Calculations on an O atom (bonded to 1 In, 1 Ga and 2 Zn; to 2 In and 1 Zn without the defect; 3.45 Å from the defect) at interstitial H (charge -1; as a hydroxyl; nearest metals Zn at 2.1 Å, Ga at 2.4 Å, In at 2.5 Å, Zn at 2.6 Å and Zn at 2.7 Å) in InGaZnO4 (amorphous) with LAK on r2SCAN geometries (remark: such values missed their lab check; a learned potential made the glass; metals trap two of the electrons, and in HSE06 such forms are almost never as stable as charge +1; includes a lasting rearrangement of the glass) yield a ¹⁷O quadrupolar coupling constant C_Q of -1.21 MHz.